Computed values

triclinic W3TeF16 in P1, no. 1; DD-RSH-CAM with spin-orbit coupling; computed excess of the least direct gap over the band gap by DD-RSH-CAM: 0.08 eV
monoclinic Sn5O6 in P2_1/c, no. 14; DD-RSH-CAM with spin-orbit coupling; computed excess of the least direct gap over the band gap by DD-RSH-CAM: 0.13 eV
monoclinic BiBO3 in P2_1/c, no. 14; DD-RSH-CAM with spin-orbit coupling; computed excess of the least direct gap over the band gap by DD-RSH-CAM: 0.04 eV
trigonal Mg10Y2CaSr3Li2N12 in P3m1, no. 156; DD-RSH-CAM with spin-orbit coupling; computed excess of the least direct gap over the band gap by DD-RSH-CAM: 0.00 eV